Simulation summary

With r²SCAN+D3(BJ), we obtain for Al2SeS [R3m] a ΔEf of -0.92 eV atom⁻¹.

Calculations on GaAsAl4N2P4 [Cm] with r2SCAN yield a ΔEf of -0.56 eV atom⁻¹.

Calculations on Hg5CdSSe5 [P3m1] with HSE06 yield a ΔEf of -0.37 eV atom⁻¹.

With r2SCAN, we obtain for Li2HgGeS2Se2 [Fmm2] a ΔEf of -0.81 eV atom⁻¹.